Simulation summary

## low-density a-InGaZnO₄ model with ρ = 4.75 g·cm⁻³, O atom (of a hydroxyl; neighbours Zn at 2.21 Å (which has 4 O), In at 2.26 Å (6 O), In at 2.43 Å (6 O); H at 0.973 Å; 0.97 Å from the defect) at interstitial H (charge +1; as a hydroxyl; nearest metals Zn at 2.6 Å, In at 2.6 Å, In at 2.7 Å, Ga at 3.3 Å and Ga at 3.6 Å)
r2SCAN with half a core hole results
remark: such values missed their lab check; a learned potential made the glass; includes a lasting rearrangement of the glass
shift in the O K-edge absorption threshold with respect to the same atom without the defect: 2.60 eV
O K-edge XANES centroid shift (same atom, with defect minus without): 1.14 eV